Computed values

amorphous HfO2 surface with an OH density of 6.7 nm⁻², reaction O-H* + HfCl4 → O-HfCl3* + HCl at a full inhibitor layer of pinacolborane (bound by HBpin + H* → BC6H12O2* + H2; 3.3 per nm²), less one molecule per cell,, simulation cell cross-section 1.19 nm² / r2SCAN+rVV10 (remark: one patch of a glass that a learned potential made) / Bader charge of the reacting O atom at the transition state: -1.24 e / Bader charge of the reacting H atom at the transition state: 0.40 e / Bader charge of the reacting Hf atom at the transition state: 2.56 e / Bader charge of the reacting Cl atom at the transition state: -0.38 e